Compound	Symmetry	System	Functional	Remark	Highest optical phonon frequency at Γ [1/cm]
Mg3Zn2CdS3Se3	P31m	-	r²SCAN+D4	without LO-TO splitting	347
Hf3Si3N8	R3	-	PET-MAD-S 1.6 (machine-learned potential)	without LO-TO splitting	913
HgSiNP	P3m1	+1.5% uniaxial strain along [11-20]	PBE	without LO-TO splitting	911
CuAu-ordered GaP0.5As0.5	P-4m2	-	PBEsol	without LO-TO splitting	344